MgZnO2 (Pmc21) with W on 12.5% of the Mg sites (2.6×10²¹ cm⁻³), ordered alloy, periodic array of neutral dopants, at the undoped r2SCAN lattice, no spin-orbit coupling
functional: LAK on r2SCAN geometries
remark: not checked against measurements; the host is distorted throughout the cell
theoretical average majority-spin W d-level energy in the gap above the valence-band edge: 2.28 eV
theoretical bottom edge of the W d level (majority spin) in the gap relative to the VBM: 1.72 eV
theoretical upper edge of the majority-spin W d in-gap level relative to the VBM: 2.49 eV
occupation of the majority-spin W d level in the band gap: 100 %
PDOS weight on W of the majority-spin W-d in-gap state: 65 %